{"formula": "Bi2OF4", "sg": "R-3m", "xc": "HSE06+D3", "magnetic moment [μB/atom]": 0.0}
{"formula": "AuAlTe2", "sg": "I-42d", "case": "temperature: 600, bands: hse06, carriers: holes, doping: 19", "xc": "AMSET without the carriers' screening of phonons (r2SCAN's bands fitted to HSE06's, with spin-orbit coupling)", "Seebeck coefficient with 10¹⁹ holes per cm³ at 600 K by AMSET [μV/K]": 333, "peak power factor with holes at 600 K by AMSET [μW/(cm K²)]": 13.2, "peak power factor with holes at 600 K by AMSET along the best axis [μW/(cm K²)]": 14.6, "ratio of the best axis's peak power factor with holes at 600 K by AMSET to the worst axis's at that doping": 1.3, "peak figure of merit with holes at 600 K for an assumed lattice": 0.46}
{"formula": "Mn2TiO6", "sg": "P42/mnm", "case": "temperature: 300", "xc": "r2SCAN+U", "share of the heat-carrying phonons' scattering that is by four-phonon collisions at 300 K by the Boltzmann equation in r2SCAN+U [%]": 3.9, "free path beyond which half of the heat is carried at 300 K by the Boltzmann equation in r2SCAN+U [nm]": 61.8}
{"formula": "La4Bi2Sb", "sg": "I-42d", "xc": "PBEsol", "volume [Å³/atom]": 32}
{"formula": "LiAgCu2O4", "sg": "C2/m", "xc": "r2SCAN+U", "formation energy [eV/atom]": -0.9}
{"formula": "LuCuO2", "sg": "R-3m", "xc": "HSE06", "highest vibration at Γ, without the longitudinal shift, in HSE06 [cm⁻¹]": 683, "strength of the strongest infrared line in HSE06 [km/mol per formula unit]": 1238, "strength per volume of all the infrared lines in HSE06 [km/mol per Å³]": 33.80, "share of the strongest infrared line in the strength of all, in HSE06 [%]": 62, "frequency of the strongest infrared line in HSE06 [cm⁻¹]": 316}
{"formula": "NaIO3", "sg": "Pnma", "case": "(101) surface", "xc": "r²SCAN", "surface energy [J/m2]": 0.4}
{"formula": "A15 Mo3Pt", "xc": "r2SCAN, for the best-conducting or the mean polarisation", "remark": "above a zero of ε1 at 1.53 eV that is too damped to count", "energy of the lowest plasmon for the best-conducting or the mean polarisation [eV]": 11.12}